When FrNiPS$_4$ (space group I4/mcm) is calculated with hybrid DFT (HSE06), the calculated band gap is 3.00 eV.